formula  space group  method  result
monoclinic Bi2PdBa4Sb2  C2/m, No. 12  r²SCAN+rVV10  volume per atom 37 Å3/atom
monoclinic TlBiC2O6  C2/c, No. 15  r2SCAN meta-GGA  calculated E_g^dir (with SOC) 3.43 eV